formula	symmetry	case	functional	remark	change in formation energy per unit tensile biaxial strain in the (001) plane for charge state +1 with the Fermi level at the valence band maximum [meV/%]	strain derivative of the defect formation energy under uniaxial tension along [100], charge state +1, Fermi level at the VBM [meV/%]
monoclinic HfO2	P2_1/c	silicon–tin defect pair (SiHf–SnHf), ground-state configuration in each charge state	HSE06	the supercell may bias an open shell's anisotropy; not checked against measurements	120	48